Simulation summary

* hydroxylated α-cristobalite SiO2(101) (single silanols, 4.9 OH/nm²), band of the bend of NH bonded to Hf and N (the lower in wavenumber of 2 such; one mode per cell) at the reacting site after the step O-HfCl3* + Me2NNH2 → O-HfCl2(NHNMe2)* + HCl (earlier: HfCl4 binds at O-H and loses Cl as HCl), in-plane cell area of 1.6 nm²: r2SCAN+rVV10 (remark: not checked against measurements; the product may have lower forms; less sure, as it couples to atoms that were held) infrared intensity (per cell, field normal to the surface) 38 km/mol